Crystal; System; Functional; Remark; Result
amorphous Si19.2La17.7O59.3N3.8; -; HSE06 hybrid DFT; a learned potential made the glass; theoretical gap with tail states 4.949 eV
amorphous TeO2; molybdenum replacing tellurium, average over sites; HSE06 hybrid DFT; "this method failed its lab check; a learned potential made the glass"; "transition level above valence band (+2/+1) 2.27 eV; transition level below conduction band (+2/+1) 1.65 eV; transition level above valence band (+1/0) 2.28 eV; transition level below conduction band (+1/0) 1.64 eV; transition level above valence band (0/-1) 2.69 eV; transition level below conduction band (0/-1) 1.24 eV"
amorphous C:H (10 at.% H, density 2.588 g/cm³); -; r2SCAN+rVV10; "a learned potential made the glass; this method failed its lab check; its conductivities tend to be low"; "Allen-Feldman thermal conductivity (100 K) 0.437 W/(m K); Allen-Feldman thermal conductivity (150 K) 0.821 W/(m K); Allen-Feldman thermal conductivity (200 K) 1.21 W/(m K); Allen-Feldman thermal conductivity (250 K) 1.57 W/(m K); Allen-Feldman thermal conductivity (400 K) 2.36 W/(m K); Allen-Feldman thermal conductivity (500 K) 2.68 W/(m K)"
amorphous Zn-Ge-Ga-O (cation ratio Zn:Ge:Ga = 67:25:8); -; r2SCAN+rVV10; a learned potential made the glass; "mean Born charge (Ga) 2.89 e; mean Born charge (Ge) 3.23 e; mean Born charge (O) -1.90 e; mean Born charge (Zn) 2.11 e"